When monoclinic K3Au3Ga (C2/m, No. 12) is calculated with DFT-r2SCAN, the B0 is 26 GPa.